Computed values

With CHGNet 0.3.0 (machine-learned potential), we obtain for MgSO [R3m, #160] ((0001) biaxial strain, ε = +1.6%) a strain energy of 2.179 meV/atom and an average in-plane stress (tensile positive) of 1.595 GPa.
Calculations on ordered Cd$_{0.5}$Zn$_{0.5}$WO$_4$ [P2, #3] ((100) biaxial strain, ε = +1.6%) with GGA-PBEsol yield a strain energy of 3.562 meV/atom and an average in-plane stress (tensile positive) of 3.198 GPa.
Calculations on Ta$_2$O$_5$ (tantalum pentoxide) [C2/m, #12] (+0.8% [010] uniaxial strain) with GGA-PBEsol yield a strain energy of 0.390 meV/atom and a uniaxial stress (+ tensile, − compressive) of 0.498 GPa.
With MACE-MPA-0 (machine-learned potential), we obtain for ordered Ge$_{0.5}$Si$_2$Sn$_{0.5}$C$_2$ [P3m1, #156] ((10$\bar{1}$0) biaxial strain, ε = +1%) a strain energy of 1.820 meV/atom and an average in-plane stress (tensile positive) of 2.129 GPa.
With GGA-PBEsol, we obtain for AlIn5As6 [Cm] (-3% uniaxial strain along [010]) a strain energy of 6.188 meV/atom and a uniaxial stress (+ tensile, − compressive) of -2.401 GPa.
With SevenNet-0+D3(BJ) (machine-learned potential), we obtain for ordered CuIn$_{0.5}$Al$_{0.5}$O$_2$ [P2/m, #10] (-0.75% [010] uniaxial strain) a strain energy of 0.300 meV/atom and a uniaxial stress (+ tensile, − compressive) of -1.094 GPa.
Calculations on HfAg$_5$Sn$_2$ [Pmm2, #25] ((100) biaxial strain, ε = +2%) with PET-OMat-S (machine-learned potential) yield a strain energy of 5.846 meV/atom and an average in-plane stress (tensile positive) of 2.259 GPa.
With rigid-ion Morse (force field), we obtain for SnSi$_2$O$_6$ [C2, #5] (-1% [001] uniaxial strain) a strain energy of 0.255 meV/atom and a uniaxial stress (+ tensile, − compressive) of -0.560 GPa.